First-principles data

Within ωB97X-D3(BJ), gaseous Os(OH)2⁺ (doublet, cation of: dihydroxoosmium) (remark: a ground state's spin is unsure) is found to have an Os–O distance (center to ligand) of 1.738 Å and a bond angle ∠(O–Os–O) of 168 degrees.